Calculated properties

According to PET-OMat-S (machine-learned potential), In$_2$S$_2$Te (C2) has a formation energy of -0.37 eV per atom.
According to GGA-PBE, zirconium disulfide (ZrS$_2$) (P2$_1$/c) (remark: doubtful: it includes the strain energy of another functional's geometry) has a formation energy of -1.51 eV per atom. In the lab, ZrS2 (hexagonal, P-3m1) shows a formation enthalpy of -577.4 kJ/mol (298 K).
According to r2SCAN meta-GGA, rhombohedral GeSe (R3m) (remark: doubtful: it includes the strain energy of another functional's geometry) has a formation energy of -0.17 eV per atom. In experiments on GeSe (Pnma), the formation enthalpy is -50.3 kJ/mol (298.15 K).
At the GGA-PBEsol level, ordered Sn$_{0.75}$Ge$_{0.25}$Te (Pm-3m) shows a formation energy of -0.22 eV per atom.